First-principles data

Within vdW-DF2, H2S on W(110) with one threefold-hollow O per two surface W atoms in a (2×1) arrangement (molecularly adsorbed at 0.88 per nm²) (remark: at best metastable, as a reacted form is lower in r2SCAN+rVV10) is found to have a shortest bond from adsorbate S to surface W of 2.79 Å.